Simulation summary

crystal & space group & case & method & distance from the Sn atom to its nearest neighbour, Te (charge -1) [Å] & displacement of the Sn atom from the lattice site (charge -1) [Å] & distance from the Sn atom to its nearest neighbour, Te (charge -2) [Å] & displacement of the Sn atom from the lattice site (charge -2) [Å] \\
\hline
2H-molybdenum ditelluride & No. 194 & point defect Sn$_{Mo}$ & r²SCAN+rVV10 & 2.85 & 0.10 & 2.83 & 0.22 \\